Compound	System	Method	Remark	Weight of the assigned motion in the band [%]
α-cristobalite SiO2(101) with 4.9 single silanols per nm²	band of the skeletal bend at CH bonded to two C and Ir (mixed with the antisymmetric Ir-C stretch of CH bonded to two C and Ir; the lower in wavenumber of 2 such; one mode per cell) at the reacting site after the step O-H* + Ir(EtCp)(cod) → O-Ir(cod)* + EtCpH (cod = 1,5-cyclooctadiene), 1.6 nm² cell	r²SCAN+rVV10	the product may have lower forms	50
bare Mo(110)	band of the rock of CH3 bonded to three Mo (mixed with the torsion of CH3 bonded to three Mo; the lower in wavenumber of 2 such; one mode per cell) at the reacting site after the step AlMe3 → AlMe2* + Me*, 1.1 nm² cell	r²SCAN+rVV10	the product may have lower forms	68
(-111)-oriented monoclinic HfO2 with a bare surface	band of the Hf-F stretch of F bonded to Hf and Mo (mixed with the Hf-F stretch of F bonded to two Hf; the 3rd highest in wavenumber of 3 such; one mode per cell) at the reacting site after the step MoF6 → MoF5* + F*, cell area 1.3 nm²	r²SCAN+rVV10	other bonds also changed, which the equation doesn't show; the product may have lower forms; less sure, as it couples to atoms that were held	54
OH-terminated amorphous InGaZnO4 (6.9 OH nm⁻²)	band of the bend of CH bonded to two C and O (mixed with the umbrella of CH3 bonded to C; 2 modes per cell) at the reacting site after the step O-AlMe(OiPr)* + H2O → O-Al(OH)(OiPr)* + CH4 (earlier: AlMe2(OiPr) monomer binds at O-H and loses Me as CH4), cell area 1.2 nm²	r²SCAN+rVV10	one small patch, and a learned potential made the glass; the product may have lower forms	52
Ru(0001) with no preadsorbed species	band of the rock of CH3 bonded to C (mixed with the wag of CH2 bonded to C and Zn; the 2nd highest in wavenumber of 4 such; one mode per cell) at the reacting site after the step ZnEt2 → ZnEt* + Et*, cell area 1.0 nm²	r²SCAN+rVV10	the product may have lower forms	48
(2×1)-reconstructed Si(100) surface with each dimer atom capped by a single H	band of the bend of CH bonded to two C and Si (mixed with the bend of CH bonded to two C; C-C stretch of CH bonded to two C; the highest in wavenumber of 3 such; one mode per cell) at the reacting site after the step Si-H* + CoCp2 → Si-C5H5* + CoH(C5H5), cell area 1.2 nm²	r²SCAN+rVV10	the product may have lower forms	46
β-Si3N4(10-10) with 4.5 NH2 and 4.5 NH per nm²	band of the scissor of NH2 bonded to Hf and Si (mixed with the scissor of NH2 bonded to Si; one mode per cell) at the reacting site after the step N-H* + Hf(NMe2)4 → N-Hf(NMe2)3* + HNMe2, 1.3 nm² cell	r²SCAN+rVV10	the product may have lower forms	75
Ir(111) with 0.25 ML of O in fcc hollows, (2×2)	band of the bend of CH bonded to two C and Pt (mixed with the bend of CH bonded to two C, Ir and Pt; the 2nd highest in wavenumber of 6 such; one mode per cell) at the reacting site after the step Pt(MeCp)Me3 → C9H15Pt* + H* (Pt(MeCp)Me3 dissociates at a C-H bond of the ring's methyl), cell area 1.0 nm²	r²SCAN+rVV10	the product may have lower forms	62